Computed values

crystal & space group & functional & result \\
\hline
Zr$_3$GeO$_8$ & Pmmm & r²SCAN+D3(BJ) & lowest optical phonon frequency at Γ (imaginary shown as negative) 66.92 1/cm; average high-frequency dielectric constant 4.684; orientationally averaged refractive index in the long-wavelength limit 2.164 \\
Na2RbPS4 & I-42m & SG4 & lowest optical phonon frequency at Γ (imaginary shown as negative) 56.08 1/cm; average high-frequency dielectric constant 3.629; orientationally averaged refractive index in the long-wavelength limit 1.905; linear birefringence (e-ray index minus o-ray index) 0.013 \\
Rb$_2$CdF$_2$Cl$_2$ & I4/mmm & BEEF-vdW & lowest optical phonon frequency at Γ (imaginary shown as negative) 52.24 1/cm \\
BaLa$_2$Ni & R3m & HSE & lowest optical phonon frequency at Γ (imaginary shown as negative) 25.97 1/cm \\